First-principles data

Cu (space group Fm-3m), in shear on (111) along [1-10], other stresses relaxed; r2SCAN; length of the most stretched Cu–Cu bond at 0% shear strain 2.527 Å; length of the most stretched Cu–Cu bond at 1.4% shear strain 2.540 Å; length of the most stretched Cu–Cu bond at 3.5% shear strain 2.562 Å; length of the most stretched Cu–Cu bond at 7% shear strain 2.602 Å; length of the most stretched Cu–Cu bond at 10.5% shear strain 2.646 Å; length of the most stretched Cu–Cu bond at 12.2% shear strain 2.670 Å